Simulation summary

Formula & Symmetry & System & Functional & Remark & Result \\
\hline
Sc2HfCu & P4/mmm & - & OFR2 & - & density of states within about 0.2 eV of the Fermi level 1.046 states/eV per atom; mean Fermi velocity 2.693 10⁵ m/s \\
tetragonal TaPd$_{6}$Sn & P4/mmm & - & hybrid DFT (HSE06) & - & density of states within about 0.2 eV of the Fermi level 0.360 states/eV per atom; shear modulus (Hill average) 77.43 GPa; Young's modulus (Hill average) 204.1 GPa; elastic constant C11 274.4 GPa; elastic constant C12 148.5 GPa; elastic constant C13 145.0 GPa \\
NiAu2Cu & Pmmm & - & DFT-PBEsol & doubtful: it relaxed to a cell whose proportions differ from the given one's by over 8% & density of states within about 0.2 eV of the Fermi level 0.532 states/eV per atom; mean Fermi velocity 5.331 10⁵ m/s \\
beta-Ti$_{3}$Au & Pm-3n & - & N12 & - & density of states within about 0.2 eV of the Fermi level 1.029 states/eV per atom \\
NbMo2Se2Te4 & P3m1 & - & rVV10 & - & density of states within about 0.2 eV of the Fermi level 0.568 states/eV per atom \\
NbPdGe & I4/mmm & - & DFT-PBEsol & - & density of states within about 0.2 eV of the Fermi level 0.529 states/eV per atom; shear modulus (Hill average) 78.24 GPa; Young's modulus (Hill average) 207.2 GPa; elastic constant C11 259.8 GPa; elastic constant C12 185.5 GPa; elastic constant C13 129.6 GPa \\
tetragonal MoRhCu$_{2}$ & P4/mmm & lattice parameters set to TiRhCu$_{2}$ values & WC & - & density of states within about 0.2 eV of the Fermi level 1.206 states/eV per atom; mean Fermi velocity 2.962 10⁵ m/s \\
hexagonal Pt$_{2}$Te & P6$_{3}$/mmc & uniaxial strain ∥ [1-100]: +1.5% & hybrid DFT (HSE06) & - & density of states within about 0.2 eV of the Fermi level 0.409 states/eV per atom; energy relative to the unstrained cell 1.559 meV/atom; uniaxial stress, positive in tension 1.725 GPa \\
cubic MnRu$_{2}$As & Fm-3m & - & DFT (r2SCAN) & - & density of states within about 0.2 eV of the Fermi level 0.576 states/eV per atom; mean Fermi velocity 3.382 10⁵ m/s; spin polarisation near the Fermi level 91.63 %; largest spin moment on one atom 3.658 μB \\
cubic ScTiCo$_{4}$ & F-43m & - & optB88-vdW & - & density of states within about 0.2 eV of the Fermi level 1.119 states/eV per atom \\
orthorhombic NbAuLi & Cmme & - & hybrid DFT (HSE06) & - & density of states within about 0.2 eV of the Fermi level 0.337 states/eV per atom \\
tetragonal LaPtZnAl$_{2}$ & I4mm & lattice parameters set to SrPtZnAl$_{2}$ values & DFT-PBEsol & - & density of states within about 0.2 eV of the Fermi level 0.602 states/eV per atom; Drude plasma energy (mean over directions) 4.580 eV; Drude plasma energy (in the basal plane) 4.908 eV; Drude plasma energy (along c) 3.843 eV; resistivity times mean free path, ρλ (mean over directions) 13.54 10⁻¹⁶ Ω m²; resistivity times mean free path, ρλ (in the basal plane) 11.58 10⁻¹⁶ Ω m² \\
ZrPt4Sn & F-43m & - & DFT-PBEsol & - & density of states within about 0.2 eV of the Fermi level 0.479 states/eV per atom; shear modulus (Hill average) 69.60 GPa; Young's modulus (Hill average) 188.1 GPa; elastic constant C11 270.0 GPa; elastic constant C12 180.9 GPa; elastic constant C44 93.91 GPa \\
cubic Ni$_{4}$MnGe$_{3}$ & Im-3m & - & mBEEF & not the ground state & density of states within about 0.2 eV of the Fermi level 0.394 states/eV per atom; spin polarisation near the Fermi level 2.24 %; largest spin moment on one atom 3.865 μB \\
TiCrRu5Ir & Amm2, no. 38 & - & DFT (r2SCAN) & - & density of states within about 0.2 eV of the Fermi level 0.982 states/eV per atom \\
tetragonal InNi$_{2}$Si$_{2}$ & I4/mmm & - & TM & - & density of states within about 0.2 eV of the Fermi level 0.487 states/eV per atom \\
In2GaBBi2Sb2 & Pmm2 & - & LAK & - & density of states within about 0.2 eV of the Fermi level 0.076 states/eV per atom \\
orthorhombic HfCuAl & Immm & - & DFT (r2SCAN) & - & density of states within about 0.2 eV of the Fermi level 0.645 states/eV per atom; Drude plasma energy (mean over directions) 4.405 eV; resistivity times mean free path, ρλ (mean over directions) 11.80 10⁻¹⁶ Ω m² \\
W3NbC4 & P-6m2 & - & WC & - & density of states within about 0.2 eV of the Fermi level 0.317 states/eV per atom \\
Ti4GaSn & P-6m2 & - & r2SCAN+SOC & - & density of states within about 0.2 eV of the Fermi level 0.908 states/eV per atom \\
tetragonal TiCuAu & I4mm & - & DFT-PBEsol & - & density of states within about 0.2 eV of the Fermi level 0.638 states/eV per atom; mean Fermi velocity 1.880 10⁵ m/s; spin polarisation near the Fermi level 12.16 %; elastic constant C11 178.8 GPa; elastic constant C12 180.4 GPa; elastic constant C13 125.0 GPa \\
monoclinic Hg$_{2}$Pd$_{3}$ & C2/m & lattice parameters set to Hg$_{2}$Ag$_{3}$ values & hybrid DFT (HSE06) & - & density of states within about 0.2 eV of the Fermi level 0.346 states/eV per atom \\
tetragonal Zr$_{3}$ScAg$_{4}$ & I4mm & - & DFT (r2SCAN) & - & density of states within about 0.2 eV of the Fermi level 0.603 states/eV per atom \\
cubic Li$_{3}$Ga & Fm-3m & under biaxial strain of -1.2% in the (110) plane & DFT (LDA) & - & density of states within about 0.2 eV of the Fermi level 0.376 states/eV per atom; mean Fermi velocity 8.327 10⁵ m/s; energy relative to the unstrained cell 1.123 meV/atom; mean in-plane stress, positive in tension -1.067 GPa \\